Computed values

crystal & system & method & remark & result \\
\hline
amorphous HfO2 with 6.7 OH per nm² & reaction O-H* + Hf(NO3)4 → O-Hf(NO3)3* + HNO3 at a full inhibitor layer of (dimethylamino)trimethylsilane (bound by SiMe3(NMe2) + H* → SiC3H9* + C2H7N; 2.5 per nm²), less one molecule per cell,, 1.19 nm² cell & r2SCAN+rVV10 & not checked against measurements; from a constrained structure, not a true saddle; one patch of a glass that a learned potential made; the true top may be higher & TS energy relative to separated reactants -0.93 eV; barrier height measured from the adsorbed state 1.35 eV; ΔE$_{TS}$, inhibited minus uninhibited surface, each at its best site 0.64 eV \\
pristine (100) surface of TiN & reaction [C2H3O2]* + RuCpEt(CO)2 → [C2H3O2]Ru(C5H5)Et(CO)* + CO (RuCpEt(CO)2 = dicarbonyl(cyclopentadienyl)(ethyl)ruthenium) at a full inhibitor layer of acetic acid (bound by AcOH → C2H3O2* + ½ H2; 5.6 per nm²), less one molecule per cell,, lateral cell area: 1.78 nm² & optB88-vdW//r2SCAN+rVV10 & not checked against measurements; from a constrained structure, not a true saddle & TS energy relative to separated reactants 2.19 eV; barrier height measured from the adsorbed state 3.55 eV \\
bare Cu(111) surface & reaction [C4H3S]* + Ru(tmm)(CO)3 → [C4H3S]Ru(tmm)(CO)2* + CO (Ru(tmm)(CO)3 = tricarbonyl(trimethylenemethane)ruthenium) at a full inhibitor layer of thiophene (bound by thiophene → C4H3S* + ½ H2; 4.7 per nm²), lateral cell area: 1.48 nm² & r2SCAN+rVV10 & not checked against measurements; a higher saddle may lie on the way; from a constrained structure, not a true saddle; other bonds change too; the constraint may raise the top & TS energy relative to separated reactants 1.73 eV; barrier height measured from the adsorbed state 2.32 eV \\
bare Ru(0001) & reaction [C5H6O2]H* + Ru(acac)2(CO)2 → [C5H6O2]Ru(acac)(CO)2* + Hacac (Ru(acac)2(CO)2 = bis(acetylacetonato)dicarbonylruthenium) at a full inhibitor layer of acetylacetone (enol) (bound by Hacac → C5H7O2* + ½ H2; 2.5 per nm²), 1.57 nm² cell & r2SCAN+rVV10 & not checked against measurements; an unconfirmed saddle & TS energy relative to separated reactants 1.56 eV; barrier height measured from the adsorbed state 2.76 eV \\
methylated amorphous SiO2 (a model of SiOCH), with 2.8 Si-CH3 and 1.4 OH per nm² & reaction Ru(tmm)(CO)3 → Ru(tmm)(CO)2* + CO (Ru(tmm)(CO)3 = tricarbonyl(trimethylenemethane)ruthenium) at a full inhibitor layer of (tert-butyl)(dimethylamino)dimethylsilane (bound by SiMe2(tBu)(NMe2) + H* → SiC6H15* + C2H7N; 0.7 per nm²), 1.45 nm² cell & optB88-vdW//r2SCAN+rVV10 & not checked against measurements; a spectator ligand has slipped on or left its metal; from a constrained structure, not a true saddle; one patch of a glass that a learned potential made; the constraint may raise the top; the slab may have a lower form; the true top may be higher & TS energy relative to separated reactants 1.46 eV; barrier height measured from the adsorbed state 2.23 eV; ΔE$_{TS}$, inhibited minus uninhibited surface, each at its best site 0.51 eV \\
bare W(110) surface & reaction Ta(NtBu)(NMe2)3 → Ta(NtBu)(NMe2)2* + NMe2* (Ta(NtBu)(NMe2)3 = (tert-butylimido)tris(dimethylamido)tantalum) at a full inhibitor layer of aniline (bound by aniline → C6H6N* + ½ H2; 2.7 per nm²), lateral cell area: 1.48 nm² & r2SCAN+rVV10 & not checked against measurements; the inhibitors move aside, over an unknown barrier & TS energy relative to separated reactants 0.43 eV; barrier height measured from the adsorbed state 1.45 eV; ΔE$_{TS}$, inhibited minus uninhibited surface, each at its best site 4.76 eV; ΔE$_{rxn}$ (separated reactants → adsorbed products) -0.49 eV \\